First-principles data

## otherwise H-covered Si(110), reaction SnH4(g) → SnH3* + H* (dissociative adsorption) at two bonded surface atoms (bare Si and bare Si), 1.25 nm² cell
HSE06-D3(BJ)//r2SCAN+rVV10 with a CCSD(T) cluster correction results
remark: r2SCAN+rVV10 missed its lab check on barriers
activation barrier (from the adsorbed state): 0.14 eV
transition-state energy (relative to the separated reactants): -0.46 eV
reverse barrier: 2.31 eV

## methylated amorphous SiO2 with 2.8 × 10¹⁴ Si-CH3/cm² and 1.4 × 10¹⁴ OH/cm² (SiOCH model), reaction Mo(CO)6 → Mo(CO)5* + CO, surface cell area 1.45 nm²
optB88-vdW//r2SCAN+rVV10 results
remark: r2SCAN+rVV10 missed its lab check on barriers; one patch of a glass that a learned potential made; the slab may have a lower form
activation barrier (from the adsorbed state): 1.30 eV
transition-state energy (relative to the separated reactants): 0.55 eV

## Cl-covered Ge(110), reaction SiCl2(g) + Cl* → SiCl3* (insertion in a surface bond) at a surface Ge atom, 1.36 nm² cell
r2SCAN+rVV10 results
remark: not checked against measurements; includes the strain of a crowded layer
activation barrier (from the adsorbed state): 0.47 eV
transition-state energy (relative to the separated reactants): 0.07 eV
reverse barrier: 1.86 eV
overall barrier (largest rise from any state to a later one): 0.47 eV

## bare Cu(111) surface, reaction benzotriazole → C6H4N3* + H* (by C-H scission), surface cell area 0.88 nm²
r2SCAN+rVV10 results
remark: this method missed its lab check on barriers
activation barrier (from the adsorbed state): 1.14 eV
transition-state energy (relative to the separated reactants): 0.03 eV

## bare Mo(110) surface, reaction MoO2Cl2 → MoOCl2* + O* (dissociative adsorption), 1.12 nm² supercell
r2SCAN+rVV10 results
remark: this method missed its lab check on barriers; a lower path may exist; other bonds change too
activation barrier (from the start of the path): 0.02 eV
transition-state energy (relative to the separated reactants): -4.88 eV
reverse barrier: 0.61 eV

## biaxially strained (−3.0%) clean Si(001)-(2×1), reaction Ge (adatom) + Si (top layer) → Ge (top layer) + Si (adatom) (an adatom's exchange into the top layer), 2.22 nm² supercell
HSE06-D3(BJ)//r2SCAN+rVV10 results
remark: not checked against measurements; a spin crossing wasn't calculated; a structure isn't fully relaxed; its electronic state is in doubt
activation barrier: 1.42 eV
reverse barrier: 1.11 eV

## amorphous Si3N4 with 4.3 NH2 and 4.3 NH per nm², reaction N-H* + SiMe3(NMe2) → N-SiMe3* + HNMe2 (first ligand exchange), 1.16 nm² supercell
ωB97M-V//r2SCAN+rVV10 results
remark: r2SCAN+rVV10 missed its lab check on barriers; its edge-sharing tetrahedra may be unusually reactive; one patch of a glass that a learned potential made
activation barrier (from the adsorbed state): 1.40 eV
transition-state energy (relative to the separated reactants): 0.66 eV
reverse barrier (from the adsorbed products): 1.66 eV
overall barrier (largest rise from any state to a later one, desorption included): 1.40 eV

## bare W(110) surface, reaction C6H6N* + NH3 → aniline + NH2* at a full inhibitor layer of aniline (bound by aniline → C6H6N* + ½ H2; 2.0 per nm²), surface cell area 1.48 nm²
r2SCAN+rVV10 results
remark: this method missed its lab check on layers' densities and losses; a higher saddle may lie on the way; the reference surface relaxed to a lower form
activation barrier (from the adsorbed state): 0.61 eV
transition-state energy (relative to the separated reactants): -0.17 eV

## bare TiN(100), reaction Mo(PhEt)2 → C16H19Mo* + H* (by C-H scission, on the surface's metal atoms; Mo(PhEt)2 = bis(ethylbenzene)molybdenum) at a full inhibitor layer of bis(dimethylamino)dimethylsilane (bound by SiMe2(NMe2)2 → SiC4H12N* + C2H6N*; 1.1 per nm²), 1.78 nm² cell
optB88-vdW//r2SCAN+rVV10 results
remark: not checked against measurements
activation barrier (from the adsorbed state): 1.96 eV

## amorphous HfO2 with 6.7 OH per nm², reaction C4H10O3P* + H2 → BuPO3H2 + H* at a full inhibitor layer of butylphosphonic acid (bound by BuPO3H2 + OH* → PC4H10O3* + H2O; 3.3 per nm²), 1.19 nm² cell
optB88-vdW//r2SCAN+rVV10 results
remark: r2SCAN+rVV10 missed its lab check on layers' densities and losses; one patch of a glass that a learned potential made
activation barrier (from the adsorbed state): 1.97 eV
transition-state energy (relative to the separated reactants): 1.94 eV
reaction energy (from the separated reactants to the separated products): 3.79 eV

## amorphous phase of Si4O5N2, reaction Si-O + H2O → Si-OH + H-O of one molecule with one Si-O bond, at the bond with the lowest-energy activated complex found
r2SCAN on r2SCAN+rVV10 geometries results
remark: barely checked against measurements; a learned potential made the glass; probably about 0.2 eV too low, to judge by coupled cluster on molecules
activation barrier (from the molecule's lowest state beside the bond): 0.25 eV

## bare Ru(0001) surface, reaction APTES → Si(OEt)2(C3H8N)* + OEt* (APTES = (3-aminopropyl)triethoxysilane), surface cell area 1.01 nm²
r2SCAN+rVV10 results
remark: this method missed its lab check on barriers; crowded by its periodic images
activation barrier (from the adsorbed state): 0.09 eV
transition-state energy (relative to the separated reactants): -2.54 eV

## fluorine-covered rutile SnO2(110) slab with 4.7 atop and 4.7 bridge-site F atoms per nm², etch step *SnF + *O + HF(g) + H2O(g) → *SnF-F + *O-H + H2O(g) (HF splitting its H-F bond over SnF and O, with H2O as the proton's relay), 1.29 nm² supercell
HSE06-D3(BJ)//r2SCAN+rVV10 results
remark: not checked against measurements; a barrierless path may exist; a higher saddle may lie on the way; sensitive to the slab's thickness; the products lie above the transition state; the saddle covers only a later part of the step
activation barrier (from the start of the path): 0.21 eV
transition-state energy (relative to the separated reactants): -0.86 eV

## OH-terminated amorphous Al2O3 (7.2 OH nm⁻²), reaction C3H9OSi* + H2 → C3H10OSi + H* at a full inhibitor layer of (dimethylamino)trimethylsilane (bound by SiMe3(NMe2) + H* → SiC3H9* + C2H7N; 2.7 per nm²), surface cell area 1.11 nm²
HSE06-D3(BJ)//r2SCAN+rVV10 results
remark: r2SCAN+rVV10 missed its lab check on layers' densities and losses; one patch of a glass that a learned potential made; the slab has a lower form
activation barrier (from the adsorbed state): 2.01 eV
transition-state energy (relative to the separated reactants): 1.87 eV
reaction energy (from the separated reactants to the adsorbed products): 1.54 eV
reaction energy (from the separated reactants to the separated products): 1.99 eV
desorption energy of the gaseous product: 0.45 eV

## clean Si0.75Ge0.25(001)-(2×1) surface, reaction GeH4(g) → GeH3* + H* (dissociative adsorption) at the two atoms of one dimer (bare Si and bare Si), 2.41 nm² supercell
r2SCAN+rVV10 results
remark: this method missed its lab check on barriers; one random arrangement of the alloy
activation barrier (from the adsorbed state): 0.49 eV
transition-state energy (relative to the separated reactants): -0.08 eV
reverse barrier: 2.28 eV
overall barrier (largest rise from any state to a later one): 0.49 eV

## H-passivated 4H-SiC(0001) with one H atom per top-layer Si, reaction Si-H* + BuSH → Si-SBu* + H2 (BuSH = butanethiol), surface cell area 0.98 nm²
ωB97M-V//r2SCAN+rVV10 results
remark: r2SCAN+rVV10 missed its lab check on barriers; on the hexagonally stacked one of this polytype's two terraces
activation barrier (from the adsorbed state): 2.48 eV
transition-state energy (relative to the separated reactants): 2.02 eV